Calculated properties

zincblende gallium(III) arsenide [F$\bar{4}$3m], silicon-vacancy pair ($\mathrm{Si_{Ga}}$–$\mathrm{V_{As}}$), charge 0, atom: As with 1 Si at 2.46 Å and 3 Ga at 2.46 to 2.47 Å, 2.5 Å from the defect / HSE06 ΔSCF on r²SCAN geometries (remark: such values missed their lab check; one k-point can split like atoms by about 0.3 eV) / change in arsenic 3d binding energy from its perfect-crystal value 0.01 eV